Computed values

compound & case & method & remark & result \\
\hline
atomic Al adsorbed on Al-terminated θ-CuAl2(001) precovered with 8.2 N per nm² & 1.46 nm² cell & RPBE//rev-vdW-DF2 & the same calculation in rev-vdW-DF2 missed its lab check on clean surfaces; the surface itself rearranges; the layer rearranges into a higher form than its reference, and a lower one may exist; an adsorbed atom has sunk below the surface; the search may have missed a lower arrangement of the layer; may include a further rebuilding of the surface & formation energy referenced to solid Al 0.09 eV; change in adsorption energy relative to the clean surface (positive = weaker binding) 0.05 eV \\
cyclo[C(C(CH)(CH$_{3}$))CHCHC(CH$_{2}$)CHCH] adsorbate on the (10$\bar{1}$1) surface of ruthenium & - & r2SCAN+rVV10//rev-vdW-DF2 & the same calculation in rev-vdW-DF2 missed its lab check & ΔE$_{f}$ [CH$_{4}$(g)/H$_{2}$(g) reference] 7.26 eV \\
CH3N(CH)CH2 adsorbed on Ni-terminated δ-Ni2Si(100) (axes b < a < c) & - & RPBE//rev-vdW-DF2 & the same calculation in rev-vdW-DF2 missed its lab check & formation energy E$_{f}$ with respect to gaseous CH$_{4}$, NH$_{3}$ and H$_{2}$ 4.30 eV \\
adsorbed cyclo[CCCHCHCHCH] on the Ru/Si-terminated CsCl-type RuSi(110) surface & - & RPBE//rev-vdW-DF2 & the same calculation in rev-vdW-DF2 missed its lab check & ΔE$_{f}$ [CH$_{4}$(g)/H$_{2}$(g) reference] 8.59 eV \\